Simulation summary

When Zr2WAg (P4/mmm) is calculated with N12 (remark: without LO-TO splitting), the top zone-centre optical mode is 220 cm⁻¹.
We ran DFT (r2SCAN) on IrPt2PdSi4 (Pm) (-1% equibiaxial strain in (010)) and found that its cell parameter a is 5.453 angstrom, its b is 3.605 angstrom, its unit cell dimension c is 5.965 angstrom, its density is 11.35 g/cm3, its mean nearest-neighbour distance is 2.408 angstrom and its shortest Pt–X distance (X in the first shell) is 2.404 angstrom.